Simulation summary

Calculations on the (100) facet of monoclinic Fe₅Co₄Ge in C2/m, #12 (23.0 Å slab) with DFT-r2SCAN yield a surface energy of 3.08 J/m2. With r²SCAN+rVV10, we obtain for the (112̄0) facet of trigonal NiBiTe in P3m1, #156 (12.0 Å slab) (remark: doubtful: it includes the strain energy of another functional's geometry) a surface energy of 0.83 J/m2.